Calculated properties

With DFT (r2SCAN), we obtain for LaFe9Al2 in P4/mbm, no. 127 a mean Bader charge (La) of 1.36 e, a mean Bader charge (Fe) of -0.32 e and a mean Bader charge (Al) of 0.77 e.

Calculations on Fe2Al9Si4O24 in C2/m, no. 12 with r²SCAN+U yield a mean Bader charge (Fe) of 1.67 e, a mean Bader charge (Al) of 2.60 e, a mean Bader charge (Si) of 3.32 e and a mean Bader charge (O) of -1.67 e.